{"compound": "ordered InGa0.5Al0.5O3", "space_group": "Cm, No. 8", "method": "MACE-MPA-0 (machine-learned potential)", "Voigt–Reuss–Hill shear modulus [GPa]": 40.34, "modulus of elasticity (Hill average) [GPa]": 110.8}
{"compound": "ordered Sn0.5Si0.5O2", "space_group": "C2, No. 5", "system": "+1% uniaxial deformation along [001]", "method": "DFT-PBEsol", "average volume per atom [Å³ per atom]": 18}
{"compound": "CoFe3Ni8", "space_group": "P2/m, No. 10", "method": "DFT-PBE", "electronic DOS in a window of about ±0.4 eV centered on the Fermi energy [states/eV per atom]": 0.793, "electron spin polarization in an energy window around E_F [%]": -52.96, "highest spin moment of any atom [Bohr magnetons]": 2.784}
{"compound": "MgMnOSe", "space_group": "Pm, No. 6", "system": "biaxially strained by +1% in the (010) plane", "method": "DFT-PBE", "d_max from Mg to its first coordination shell [Å]": 2.192, "out-of-plane strain normal to (010) [%]": -0.692}